| formula | space group | case | theory | remark | result |
|---|---|---|---|---|---|
| Mn₃Pd₄In | I4/mmm, No. 139 | - | DFT-r2SCAN | not the ground state | volume per atom 15.6 Å^3/atom |
| CoNi3Ge2 | P4mm | +1.6% biaxial strain in the (001) plane | LAK | - | density of states N(E) averaged over approximately E_F ± 0.2 eV 0.716 states/eV per atom; elastic strain energy 4.480 meV per atom; average in-plane normal stress (+ tensile, − compressive) 3.707 GPa |